formula  space group  functional  volume per atom [A^3/atom]
HfAuZn2  F-43m  vdW-DF3-opt2  16.5